Simulation summary

Within r2SCAN+rVV10, the reaction O-H* + (O)2HfCl2* → (O)3HfCl* + HCl (later ligand exchange; following O-H* + HfCl4 → O-HfCl3* + HCl and then O-H* + O-HfCl3* → (O)2HfCl2* + HCl; the grafted Hf is bonded to two O and one OH of the surface) on hydroxylated α-Al2O3(0001), with 15.3 bridging OH per nm² (1.37 nm² cell) (remark: may be largely strain) is found to have an interatomic distance of the newly created Hf-O bond in the reaction product of 2.07 Å.